Calculated properties

| compound | space group | system | theory | remark | result | experimental value |
|---|---|---|---|---|---|---|
| ScVO4 | C2/c | Ir substituting for V, 1 in 4 | DFT (PBEsol) | doubtful: it relaxed to a cell whose proportions differ from the given one's by over 8% | total spin magnetic moment of the cell 2 μB; maximum spin magnetic moment on a single atom 0.725 μB | - |
| VZr2Te6 | - | free-standing 2D crystal | HISS | doubtful: this k-mesh is coarse for a metal | work function φ 5.22 eV | - |
| Ti5Se4 | I4/m | Li substituting for Ti (12-fold site), 10% Li | GAM | - | density of states within about 0.4 eV of the Fermi energy 0.709 states/eV per atom | - |
| Ga2BaTe4 | Cccm | - | HSE06 hybrid DFT | - | theoretical VBM–CBM gap 1.35 eV | - |
| MoWTa2P4 | P-6m2 | neutral V_{Ta} center, 32-atom host supercell | r2SCAN meta-GGA | doubtful: the average over energy may be far from the value at the Fermi level itself, and can even change the other way | density of states within about 0.4 eV of the Fermi energy 0.385 states/eV per atom | - |
| PtSSe | R-3m | sheet, 1 layer | rVV10 | - | theoretical direct band gap 1.561 eV | - |
| Sc6Ru5Fe | C2/m | Ni substituting for Ru (site 1 of 3), 1 in 10 | PET-OMat-S (machine-learned potential) | - | substitution energy -0.27 eV | - |
| HgSrO2 | R-3m | - | SG4 | - | theoretical VBM–CBM gap 2.30 eV | - |
| Zr3O | P6322 | - | r2SCAN meta-GGA | - | heat of formation -1.55 eV/atom | - |
| BiSc5Te4(010) slab | Immm | 11.7 Å thick film | DFT-LDA | - | work function φ 3.91 eV | - |
| Fe3Al2Si3 | P-1 | W substituting for Fe (8-fold site), 1 in 12 | vdW-DF-cx | doubtful: the moment doesn't fit the electron count, so bands are partly filled on this k-mesh | total spin magnetic moment of the cell 0.973 μB; maximum spin magnetic moment on a single atom 0.309 μB | - |
| NaCl-type potassium bromide | - | neutral Xe_{i} center, 54-atom host supercell | HSE06 hybrid DFT | - | theoretical maximum gap around the Fermi energy 4.661 eV; theoretical highest occupied to lowest unoccupied eigenvalue gap 4.661 eV | undoped KBr (Fm-3m): band gap 7.5 eV |
| MnTi2Ba3O9 | P-3m1 | neutral V_{Ba} center (site 2 of 2), relative to the pure elements, supercell of 30 atoms | BLYP | doubtful: it includes the strain energy of another functional's geometry | formation energy 8.00 eV | - |
| WOF3 | Cmcm | sheet, 2 layers | HSE06 hybrid DFT | - | theoretical VBM–CBM gap 0.00 eV | - |
| AgSbS2 | Pnma | (010) surface, 9.6 Å film | HSE06 hybrid DFT | - | ionization potential 6.05 eV | - |
| Al5InGa2Sb4As4 | P1 | - | PBEsol+D3(BJ) | doubtful: it includes the strain energy of another functional's geometry | ΔH_mix relative to Al5Ga3Sb4As4 (Cm) and Al5In3Sb4As4 (Cm) 4.569 meV per atom | - |